formula, symmetry, case, theory, result
CsAs2Te4 (001) surface, No. 1, -, r2SCAN+rVV10, surface energy 0.20 J/m2
211 MAX phase V2AlC, -, -, r2SCAN+rVV10, net magnetic moment 0.00 μB/atom
FeSi-type RhSn, -, -, "the Boltzmann equation for a metal (r2SCAN, scaled by Ziman's formula, with PBEsol's spin-orbit correction)", "phonon-limited resistivity at 77 K by Ziman's formula in r2SCAN, with any correction for spin-orbit coupling 8.87 μΩ cm"
rock-salt TaC, Fm-3m, -, DFT (r2SCAN), width of the hyperbolic range of photon energy 0.00 eV; chroma C* 29; lightness L* 82; redness a* -2; yellowness b* 29.2; least plasma energy over polarisations 8.44 eV
half-Heusler TaFeSb, F-43m, -, DFT (r2SCAN), bulk modulus 190 GPa
perovskite CdTiO3, No. 62, "gap: HSE06, wavelength: 589, thickness: 500", "an independent-particle absorption spectrum (r2SCAN, shifted to HSE06's gap)", calculated height of the onset of absorption above the band gap 0.23 eV; refractive index at 589 nm 2.46; birefringence at 589 nm 0.021
LiCd2InTe4, No. 121, -, "strained cells' levels (r2SCAN, without spin-orbit coupling)", electrons' deformation potential 3.9 eV
Th5SiS4, No. 71, -, DFT (r2SCAN), "spin polarisation of the current, negative for the minority spin 0.00 %; lowest plasma frequency of any direction 4.18 eV; highest plasma frequency of any direction 4.62 eV; resistivity times mean free path 15.0 10⁻¹⁶ Ω m²; resistivity times mean free path, along the best axis 13.5 10⁻¹⁶ Ω m²; resistivity times mean free path, along the worst axis 17.2 10⁻¹⁶ Ω m²"